Computed values

When cubic InRuCoSc (F4̄3m) is calculated with DFT-r2SCAN, the CIE 1976 lightness is 76, the a* is -7, the colour coordinate b* is 13 and the C* is 15.